First-principles data

[r2SCAN] N on O's site in amorphous In-Zn oxide (In:Zn = 1:5), charge +1, as N bonded to an O, with O bonded to Zn at 2.03 Å, Zn at 2.04 Å, Zn at 2.17 Å, and N bonded to Zn at 2.02 Å, Zn at 2.07 Å, Zn at 2.14 Å, In at 2.49 Å (remark: a learned potential made the glass): O-N bond length = 1.628 Å, highest harmonic wavenumber of the defect's atoms, with the host held = 604 cm-1, Bader charge of that O = -0.94 e, Bader charge of that N = -0.91 e
[r2SCAN] nitrogen-on-oxygen substitutional defect in InGaZnO4 (amorphous, 270 K/ps cooling), charge +1, as N bonded to an O, with O bonded to In at 2.20 Å, In at 2.55 Å, and N bonded to Ga at 1.92 Å, Zn at 2.05 Å, In at 2.11 Å (remark: a learned potential made the glass): O-N bond length = 1.542 Å, highest harmonic wavenumber of the defect's atoms, with the host held = 731 cm-1, Bader charge of that O = -0.89 e, Bader charge of that N = -0.92 e
[r2SCAN] one N atom replacing one O atom in amorphous In-Ga-Zn oxide (In:Ga:Zn atomic ratio 3:2:1), charge +1, as N bonded to an O, with O bonded to Ga at 1.97 Å, In at 2.58 Å, and N bonded to Zn at 1.92 Å, Ga at 1.93 Å, In at 2.31 Å (remark: a learned potential made the glass): O-N bond length = 1.535 Å, highest harmonic wavenumber of the defect's atoms, with the host held = 748 cm-1, Bader charge of that O = -0.90 e, Bader charge of that N = -0.92 e
[r2SCAN] one N atom replacing one O atom in amorphous In-Ga-Zn oxide (In:Ga:Zn atomic ratio 2:1:1), charge +1, as N bonded to an O, with O bonded to In at 2.14 Å, In at 2.14 Å, and N bonded to Ga at 1.87 Å, Zn at 1.95 Å, In at 2.17 Å (remark: a learned potential made the glass): O-N bond length = 1.547 Å, highest harmonic wavenumber of the defect's atoms, with the host held = 817 cm-1, Bader charge of that O = -0.89 e, Bader charge of that N = -0.94 e
[r2SCAN] N_O defect in a-In-Ga-O (In/Ga = 2/1), charge +1, as N bonded to an O, with O bonded to In at 2.23 Å, In at 2.30 Å, and N bonded to Ga at 1.89 Å, Ga at 1.93 Å, Ga at 2.29 Å (remark: a learned potential made the glass): O-N bond length = 1.529 Å, highest harmonic wavenumber of the defect's atoms, with the host held = 768 cm-1, Bader charge of that O = -0.89 e, Bader charge of that N = -0.97 e
[r2SCAN] one N atom replacing one O atom in amorphous In-Ga-Zn oxide (In:Ga:Zn atomic ratio 10:1:1), charge +1, as N bonded to an O, with O bonded to In at 2.20 Å, and N bonded to Ga at 1.93 Å, In at 2.14 Å, In at 2.37 Å (remark: a learned potential made the glass): O-N bond length = 1.504 Å, highest harmonic wavenumber of the defect's atoms, with the host held = 746 cm-1, Bader charge of that O = -0.83 e, Bader charge of that N = -0.89 e
[r2SCAN] N_O defect in a-Ga-Zn-O (Ga/Zn = 1/2), charge +1, as N bonded to an O, with O bonded to Ga at 1.94 Å, Zn at 2.03 Å, Zn at 2.47 Å, and N bonded to Ga at 1.86 Å, Zn at 1.88 Å, Zn at 2.05 Å (remark: a learned potential made the glass): O-N bond length = 1.503 Å, highest harmonic wavenumber of the defect's atoms, with the host held = 836 cm-1, Bader charge of that O = -0.90 e, Bader charge of that N = -0.89 e
[r2SCAN] N_O defect in a-In-Ga-O (In/Ga = 3/1), charge +1, as N bonded to an O, with O bonded to In at 2.10 Å, In at 2.23 Å, and N bonded to In at 2.09 Å, Ga at 2.10 Å, In at 2.14 Å (remark: a learned potential made the glass): O-N bond length = 1.464 Å, highest harmonic wavenumber of the defect's atoms, with the host held = 896 cm-1, Bader charge of that O = -0.86 e, Bader charge of that N = -0.87 e
[r2SCAN] one N atom replacing one O atom in amorphous In-Ga-Zn oxide (In:Ga:Zn atomic ratio 2:2:1), charge +1, as N bonded to an O, with O bonded to In at 2.14 Å, In at 2.37 Å, and N bonded to Ga at 1.95 Å, In at 2.11 Å, In at 2.18 Å (remark: a learned potential made the glass): O-N bond length = 1.499 Å, highest harmonic wavenumber of the defect's atoms, with the host held = 819 cm-1, Bader charge of that O = -0.83 e, Bader charge of that N = -0.90 e
[r2SCAN] N_O defect in a-In-Ga-O (In/Ga = 1/2), charge +1, as N bonded to an O, with O bonded to Ga at 1.85 Å, Ga at 2.22 Å, and N bonded to Ga at 1.95 Å, Ga at 1.98 Å, Ga at 2.08 Å (remark: a learned potential made the glass): O-N bond length = 1.522 Å, highest harmonic wavenumber of the defect's atoms, with the host held = 814 cm-1, Bader charge of that O = -0.90 e, Bader charge of that N = -0.97 e
[r2SCAN] N_O defect in a-Ga-Zn-O (Ga/Zn = 5/1), charge +1, as N bonded to an O, with O bonded to Ga at 1.93 Å, Ga at 1.95 Å, and N bonded to Ga at 1.92 Å, Zn at 2.01 Å, Ga at 2.15 Å (remark: a learned potential made the glass): O-N bond length = 1.507 Å, highest harmonic wavenumber of the defect's atoms, with the host held = 829 cm-1, Bader charge of that O = -0.91 e, Bader charge of that N = -0.89 e